Within r2SCAN + transition-state theory with r2SCAN vibrations, trigonal Al3Ni2 in P-3m1 (no deviation from stoichiometry) (remark: this method missed its lab check on diffusion in compounds; leaves out a mechanism that could be faster; a lower path may exist) is found to have an E_a of the formula-unit net-transport diffusivity (not tracer) at 300 °C, ⊥ c of 3.63 eV, a log10[D_f.u. (cm² s⁻¹)] for net mass transport, not tracer diffusion, at 100 °C, ⊥ c of -49.9, a log10[D_f.u. (cm² s⁻¹)] for net mass transport, not tracer diffusion, at 300 °C, ⊥ c of -32.8, a log10[D_f.u. (cm² s⁻¹)] for net mass transport, not tracer diffusion, at 400 °C, ⊥ c of -28.1, a pre-exponential factor of the net-transport (non-tracer) diffusion coefficient of whole formula units in the basal plane of 0.1 cm²/s and a basal-plane activation volume for net diffusive transport of whole formula units (not tracer diffusion) of 0.52 atomic volumes.

Within r2SCAN + transition-state theory with r2SCAN vibrations, rhombohedral CaSi2 (calcium disilicide) in R-3m (no deviation from stoichiometry) (remark: this method missed its lab check on diffusion in compounds; a lower path may exist) is found to have an E_a of the formula-unit net-transport diffusivity (not tracer) at 300 °C, ⊥ c of 2.21 eV, a log10[D_f.u. (cm² s⁻¹)] for net mass transport, not tracer diffusion, at 100 °C, ⊥ c of -29.8, a log10[D_f.u. (cm² s⁻¹)] for net mass transport, not tracer diffusion, at 300 °C, ⊥ c of -19.4, a log10[D_f.u. (cm² s⁻¹)] for net mass transport, not tracer diffusion, at 400 °C, ⊥ c of -16.5, a pre-exponential factor of the net-transport (non-tracer) diffusion coefficient of whole formula units in the basal plane of 1 cm²/s and a basal-plane activation volume for net diffusive transport of whole formula units (not tracer diffusion) of 0.88 atomic volumes.

Within r2SCAN + transition-state theory with r2SCAN vibrations, hexagonal Al3Zr4 in P6/mmm (0.2 atomic percent excess aluminum) (remark: this method missed its lab check on diffusion in compounds; leaves out a mechanism that could be faster; a lower path may exist) is found to have an E_a of the formula-unit net-transport diffusivity (not tracer) at 300 °C, ⊥ c of 4.59 eV, a log10[D_f.u. (cm² s⁻¹)] for net mass transport, not tracer diffusion, at 100 °C, ⊥ c of -63.7, a log10[D_f.u. (cm² s⁻¹)] for net mass transport, not tracer diffusion, at 300 °C, ⊥ c of -42.1, a log10[D_f.u. (cm² s⁻¹)] for net mass transport, not tracer diffusion, at 400 °C, ⊥ c of -36.1, a pre-exponential factor of the net-transport (non-tracer) diffusion coefficient of whole formula units in the basal plane of 0.02 cm²/s and a basal-plane activation volume for net diffusive transport of whole formula units (not tracer diffusion) of 1.00 atomic volumes.

orthorhombic TiSi (titanium monosilicide) in Pnma (0.2 atomic percent excess silicon) was studied in r2SCAN + transition-state theory with r2SCAN vibrations (remark: this method missed its lab check on diffusion in compounds; leaves out a mechanism that could be faster; a lower path may exist), where its activation energy for net-transport (non-tracer) diffusion of whole formula units along the c axis at 300 °C equals 4.05 eV, its base-10 logarithm of the formula-unit diffusion coefficient for net, non-tracer transport parallel to c, in cm²/s, at 100 °C equals -56.3, its base-10 logarithm of the formula-unit diffusion coefficient for net, non-tracer transport parallel to c, in cm²/s, at 300 °C equals -37.3, its base-10 logarithm of the formula-unit diffusion coefficient for net, non-tracer transport parallel to c, in cm²/s, at 400 °C equals -32.0, its pre-exponential term of the formula-unit diffusion coefficient for net transport in the c direction (not a tracer diffusivity) equals 0.02 cm²/s and its ΔV* of the net-transport diffusivity of whole formula units (not tracer), along c equals 0.87 atomic volumes.

Within r2SCAN + transition-state theory with r2SCAN vibrations, cubic LiAl3 in Pm-3m (0.2 atomic percent excess aluminum) (remark: this method missed its lab check on diffusion in compounds; a lower path may exist) is found to have an E_a(D_f.u., 300 °C) for net transport of whole formula units, non-tracer of 1.87 eV, a log10 of the mass-transport (not tracer) diffusion coefficient of whole formula units in cm²/s at 100 °C of -25.3, a log10 of the mass-transport (not tracer) diffusion coefficient of whole formula units in cm²/s at 300 °C of -16.7, a log10 of the mass-transport (not tracer) diffusion coefficient of whole formula units in cm²/s at 400 °C of -14.3, a pre-exponential factor of the net-transport (non-tracer) diffusion coefficient of whole formula units of 0.5 cm²/s and a V_a of D_f.u. (net-transport diffusivity of whole formula units, not tracer) of 1.01 atomic volumes.

Within RPBE + transition-state theory with r2SCAN vibrations, orthorhombic Rh2Si in Pnma (0.2 atomic percent excess silicon) (remark: the same calculation in r2SCAN missed its lab check on diffusion in compounds; a lower path may exist) is found to have a local Arrhenius slope −k_B ∂ln D/∂(1/T) at 300 °C for net-transport, non-tracer D of whole formula units along a of 1.88 eV, a common logarithm of the a-axis net-transport diffusivity (not the tracer value) of whole formula units in cm²/s at 100 °C of -28.2, a common logarithm of the a-axis net-transport diffusivity (not the tracer value) of whole formula units in cm²/s at 300 °C of -19.3 and a common logarithm of the a-axis net-transport diffusivity (not the tracer value) of whole formula units in cm²/s at 400 °C of -16.8.

Within RPBE + transition-state theory with r2SCAN vibrations, NiAl in Pm-3m (0.2 at.% excess Ni) (remark: the same calculation in r2SCAN missed its lab check on diffusion in compounds; a lower path may exist) is found to have an E_a(D_f.u., 300 °C) for net transport of whole formula units, non-tracer of 2.63 eV, a log10 of the mass-transport (not tracer) diffusion coefficient of whole formula units in cm²/s at 100 °C of -38.3, a log10 of the mass-transport (not tracer) diffusion coefficient of whole formula units in cm²/s at 300 °C of -26.3 and a log10 of the mass-transport (not tracer) diffusion coefficient of whole formula units in cm²/s at 400 °C of -22.8.

orthorhombic TiSi2 (titanium disilicide) in Fddd (stoichiometric composition, axes labelled so that a < b < c) was studied in RPBE + transition-state theory with r2SCAN vibrations (remark: the same calculation in r2SCAN missed its lab check on diffusion in compounds; leaves out a mechanism that could be faster; a lower path may exist), where its E_a of the formula-unit net-transport diffusivity (not tracer) at 300 °C, ∥ b equals 4.78 eV, its log10 D_b of whole formula units (D_b in cm²/s, net transport along b, not tracer) at 100 °C equals -62.4, its log10 D_b of whole formula units (D_b in cm²/s, net transport along b, not tracer) at 300 °C equals -39.9 and its log10 D_b of whole formula units (D_b in cm²/s, net transport along b, not tracer) at 400 °C equals -33.6.